Simulation summary

## bare Ge(100), with buckled dimers (p(2×2)), surface Ge atom (bonded to 3 Ge, and to Al of the adsorbate; 0.3 Å below the adsorbate-free surface's top heavy atom) beside intact adsorbed AlCl3, coverage 0.78 per nm²
r2SCAN+rVV10 results
shortest Ge–Ge bond length: 2.46 Å
longest Ge–Ge bond length: 2.49 Å
substrate–adsorbate bond distance d(Ge–Al): 2.49 Å